Calculated properties

We ran PBEsol on S at the Σ9 (114)[1$\bar{1}$0] symmetric tilt grain boundary in bcc W (1.17 solute atoms per nm²) (remark: the same calculation in r2SCAN missed its lab check) and found that its lowest segregation energy E$_{seg}$,min with respect to the most stable solute site in bulk W (negative if bound) is -3.29 eV.
When N diffusion along the coincidence interface of W(001) with TiN(001) (matched at 8:9 surface cells, rotated by 45°, TiN strained by -0.2% and -0.2%) is calculated with PBEsol (remark: the same calculation in r2SCAN missed its lab check; an idealized interface; metastable, as the host can rebuild around the defect), the energy of the segregated solute minus that at its most stable site in bulk W is -3.26 eV.